{"formula": "ordered LaZr0.5Ti0.5Ge", "sg": "Immm, No. 71", "xc": "r²SCAN", "remark": "without LO-TO splitting", "top zone-centre optical mode [cm^-1]": 218}
{"formula": "ThOsH6", "sg": "R-3m", "xc": "HSE", "remark": "without LO-TO splitting", "top zone-centre optical mode [cm^-1]": 2130}
{"formula": "CuAu2", "sg": "C2/m", "case": "on the lattice of PdAu2", "xc": "SevenNet-l3i5 (machine-learned potential)", "remark": "without LO-TO splitting", "top zone-centre optical mode [cm^-1]": 136}
{"formula": "GaKO2", "sg": "P63/mmc, No. 194", "xc": "GGA-PBEsol", "remark": "without LO-TO splitting", "top zone-centre optical mode [cm^-1]": 579}
{"formula": "Ga5NAs4", "sg": "R3m", "xc": "r²SCAN", "remark": "without LO-TO splitting", "top zone-centre optical mode [cm^-1]": 584}
{"formula": "In2YTe2S2", "sg": "Cm, No. 8", "xc": "r²SCAN", "remark": "without LO-TO splitting", "top zone-centre optical mode [cm^-1]": 240}
{"formula": "ordered AgGa2.5Al0.5", "sg": "I4/mmm, No. 139", "xc": "MACE-MPA-0 (machine-learned potential)", "remark": "without LO-TO splitting", "top zone-centre optical mode [cm^-1]": 175}
{"formula": "ordered Rb0.8K0.2H", "sg": "R-3m, No. 166", "xc": "r²SCAN", "remark": "without LO-TO splitting", "top zone-centre optical mode [cm^-1]": 756}
{"formula": "ZnAgKSeS", "sg": "P-1, No. 2", "case": "keeping the KAgCdSeS lattice", "xc": "GGA-PBEsol", "remark": "without LO-TO splitting", "top zone-centre optical mode [cm^-1]": 348}
{"formula": "Fe4Ir", "sg": "I4/m", "xc": "SevenNet-0 (machine-learned potential)", "remark": "without LO-TO splitting", "top zone-centre optical mode [cm^-1]": 302}
{"formula": "WMoO5", "sg": "I4mm, No. 107", "xc": "r²SCAN", "remark": "without LO-TO splitting", "top zone-centre optical mode [cm^-1]": 926}
{"formula": "ordered Lu3Al0.5Ga0.5N", "sg": "Fm-3m, No. 225", "case": "keeping the Sc6AlGaN2 lattice", "xc": "HSE", "remark": "without LO-TO splitting", "top zone-centre optical mode [cm^-1]": 606}